Simulation summary

According to DFT (r2SCAN), ScFeGe (P-62m) has a magnetic moment per atom of 0.0 μB/atom. At the r²SCAN+rVV10 level, InSn₂S₄ (P2₁/m) shows a magnetic moment per atom of 0.0 μB/atom. At the DFT (r2SCAN) level, Y2CuAl8 (P4/mmm) shows a magnetic moment per atom of 0.0 μB/atom. According to OFR2, Ti4C3N (Pm-3m) has a magnetic moment per atom of 0.0 μB/atom. According to r²SCAN+rVV10, Sb₂TeS₂ (R3m) has a magnetic moment per atom of 0.0 μB/atom. At the r²SCAN+U level, HgZn₈Fe₃(PO₄)₈ (P-1) (remark: the magnetic order is undecided) shows a magnetic moment per atom of 0.2 μB/atom. According to DFT (r2SCAN), Mn₂₄Ni₅ (C2) has a magnetic moment per atom of 0.0 μB/atom. At the DFT (r2SCAN) level, NaLiCdO2 (P3m1) shows a magnetic moment per atom of 0.0 μB/atom. At the DFT (r2SCAN) level, Hf₂FeGe₂ (C2/m) shows a magnetic moment per atom of 0.0 μB/atom. According to r²SCAN+rVV10, plutonium(III) iodide (Cmcm) (remark: the magnetic order is undecided) has a magnetic moment per atom of 1.2 μB/atom. At the DFT (r2SCAN) level, strontium dialuminate (C2/c) shows a magnetic moment per atom of 0.0 μB/atom. At the DFT (r2SCAN) level, niobium gallium carbide MAX phase shows a magnetic moment per atom of 0.0 μB/atom. At the DFT (r2SCAN) level, Cd₃₁VSe₃₂ (C2/m) shows a magnetic moment per atom of 0.0 μB/atom. At the DFT (r2SCAN) level, InAsTe₃ (Cm) shows a magnetic moment per atom of 0.0 μB/atom. At the DFT-PBEsol level, LaMgPd (P-62m) shows a magnetic moment per atom of 0.0 μB/atom. According to DFT (r2SCAN), CaSn₄Te₅ (R-3m) has a magnetic moment per atom of 0.0 μB/atom. According to r²SCAN+rVV10, La₂NiSb (Pnma) has a magnetic moment per atom of 0.0 μB/atom. At the r²SCAN+rVV10 level, CdGe2O5 (P-1) shows a magnetic moment per atom of 0.0 μB/atom. At the r²SCAN+rVV10 level, InSb₃Te₆ (R-3m) shows a magnetic moment per atom of 0.0 μB/atom. At the DFT (r2SCAN) level, La2Pd2Ga (P4/mbm) shows a magnetic moment per atom of 0.0 μB/atom. At the DFT (r2SCAN) level, strontium zirconium oxide (P6₃/mmc) shows a magnetic moment per atom of 0.0 μB/atom. According to DFT (r2SCAN), MoSe (P63/m) has a magnetic moment per atom of 0.0 μB/atom. At the r²SCAN+U level, LiMnB₂O₅ (P2₁/c) shows a magnetic moment per atom of 0.0 μB/atom. According to DFT-PBEsol, AgSbTe2 (R-3m) has a magnetic moment per atom of 0.0 μB/atom. At the r²SCAN+U level, Ti₇NbV₁₆O₃₂ (I-42m) shows a magnetic moment per atom of 0.0 μB/atom. At the DFT (r2SCAN) level, Y₄TiN₄ (I4/m) (remark: the magnetic order is undecided) shows a magnetic moment per atom of 0.0 μB/atom. According to DFT (r2SCAN), TiPdGe (Pnma) has a magnetic moment per atom of 0.0 μB/atom. At the r²SCANh level, Ag₈Cd₄TiSi₃S₁₆ (I-4m2) shows a magnetic moment per atom of 0.0 μB/atom. At the revTPSS level, TaCuGa₂ (P4/mmm) shows a magnetic moment per atom of 0.0 μB/atom. According to r²SCAN+rVV10, DyRhBi (P-62m) (remark: 4f moments left out) has a magnetic moment per atom of 0.0 μB/atom. At the hybrid DFT (HSE06) level, HgBeS2 (I-42d) shows a magnetic moment per atom of 0.0 μB/atom. At the DFT (r2SCAN) level, rhombohedral dichromium triselenide (R-3) shows a magnetic moment per atom of 1.2 μB/atom.